Calculated properties

[hybrid DFT (HSE06)] luzonite-type Ga3AlAs4, Ca-for-Ga substitution, an ordered alloy (remark: unreliable, as a larger cell changes the relaxation energy greatly; not checked against measurements): relaxation energy for electron capture in charge state 0 = 0.21 eV, average vibrational quantum for electron capture by a centre of charge 0 = 21 meV
[PBEsol on HSE06 geometries] diamond cubic Si in Fd-3m, Sn on Si's site next to interstitial Cu, charge 0, spin 1/2, about C2v symmetry, nucleus: Si with 3 Si at 2.34 to 2.37 Å, 1 Cu at 2.44 Å and 1 Sn at 2.59 Å, 2.44 Å from the atom with the most spin, mean of 2 alike (remark: probably depends on the cell's size; the isotropic part lacks core polarization): ²⁹Si isotropic hyperfine coupling constant = -27.2 MHz, ²⁹Si dipolar hyperfine coupling T (A∥ = a_iso + 2T) = 0.08 MHz
[DFT (r2SCAN)] CuAu-I ordered InGaAs2 in P-4m2, Sc on Ga's site, In and Ga in alternate (001) planes (the real alloy is mostly random), charge 0, atom: As with 1 Ga at 2.45 Å, 1 Sc at 2.62 Å and 2 In at 2.62 Å, 2.6 Å from the defect: net Bader charge on As in the ground state = -0.95 e, defect-induced change in the Bader charge on arsenic = -0.26 e
[harmonic transition-state theory on RPBE//rev-vdW-DF2] transfer of one chlorine atom from Al(CH3)2Cl* to the surface, leaving Al(CH3)2*, on F-modified IrAl(110) (Al/Ir-terminated, 9.8 preadsorbed F/nm²), 1.02 nm² cell (remark: the layer has a lower arrangement that the search missed; the saddle has no imaginary mode on a rigid slab; the surface itself rearranges; the layer rearranges into a higher form than its reference, and a lower one may exist; the search may have missed a lower arrangement of the layer; may include a further rebuilding of the surface; may be too fast, as any rise to the separated fragments isn't counted): log10(reaction probability per collision from the gas) at 300 °C, site blocking by the layer ignored = -0.3
[r2SCAN with a full core hole] amorphous In-Ga-Zn oxide (In:Ga:Zn = 1:2:1), O atom (neighbours Ga at 1.85 Å (which has 4 O), Ga at 1.87 Å (4 O), Zn at 1.94 Å (3 O); 2.62 Å from the defect) at an O vacancy (charge 0; the missing O was bonded to 2 In, 1 Ga and 1 Zn; nearest metals Zn at 1.7 Å, In at 2.1 Å, In at 2.1 Å, Ga at 2.5 Å and In at 3.3 Å) (remark: such values missed their lab check; a learned potential made the glass): shift in the O K-edge absorption threshold with respect to the same atom without the defect = 0.00 eV, shift in the center of gravity of the O K-edge absorption relative to the same atom without the defect = -0.19 eV
[DFT (r2SCAN)] I-doped InGaZnO4 (R3m, 2.78% of O sites substituted, 1.4×10²¹ cm⁻³), crystal with Ga and Zn in separate layers, periodic array of neutral dopants, site beside 1 Ga and 3 Zn, at the undoped r2SCAN lattice, no spin-orbit coupling (remark: not checked against measurements; the valence band edge is ill-defined): change in energy with doping of the lowest level arising from valence band edge splitting = -0.316 eV, spectral weight (SW) of the lowest of the levels split from the top of the valence band = 32 %, doping shift ΔE_v of the second-lowest-energy component of the split VB edge = 0.025 eV, spectral weight in the next-to-lowest level arising from valence band edge splitting = 44 %
[optB88-vdW//rev-vdW-DF2] cyclo[CH(CH3)CH2CH2CH2CH2]* → cyclo[C(CH3)CH2CH2CH2CH2]* + H* on the Sc/Si-terminated ScSi(010) surface (axes c < a < b) (remark: not checked against measurements): reaction energy with each species adsorbed separately = 0.02 eV
[DFT (r2SCAN)] In-Zn-O in the amorphous phase (In:Zn at. ratio 5:1), O atom (bonded to 3 In; 3.37 Å from the defect) at interstitial H (charge -1; as a hydroxyl; nearest metals Zn at 2.4 Å, In at 2.6 Å, In at 2.6 Å, In at 2.7 Å and In at 2.9 Å) (remark: such values missed their lab check; a learned potential made the glass; metals trap two of the electrons, and in HSE06 such forms are almost never as stable as charge +1; includes a lasting rearrangement of the glass): ¹⁷O C_Q = 3.49 MHz, quadrupolar asymmetry parameter η_Q = 0.65